Simulation summary

We ran DFT (PBEsol) on ZnSiO3 (space group #8) and found that its lattice constant a is 11.96 angstrom, its unit-cell edge length b is 2.805 angstrom, its unit-cell edge length c is 6.197 angstrom, its density ρ is 4.731 g/cm3, its ⟨d_NN⟩ is 1.739 angstrom and its conventional unit cell angle β is 107.3 degrees. Experiment gives ZnSiO3 (amorphous) a density of 3.86 g/cm³ (glass).
When Ga2Al2SbAs3 (space group #35) is calculated with DFT (PBEsol), the bulk elastic modulus is 65 GPa.